Calculated properties

Compound & Symmetry & Method & Result \\
\hline
Cu2HgSnTeSe3 & Cm & r2SCAN+rVV10 & G-modulus 20 GPa; Young's modulus E 55 GPa \\
Ni$_3$Cu$_2$Al$_5$ & #166 & r2SCAN & bulk modulus B$_0$ 162 GPa \\
MgScCrS4 & Imma & r2SCAN & crystal density 2.93 g/cc; energy above the lowest-energy combination of other phases 27 meV/atom; cohesive energy (E$_{coh}$) 4.63 eV per atom \\
RhIn$_2$ & #70 & r2SCAN & cell volume per atom 20 Å3/atom \\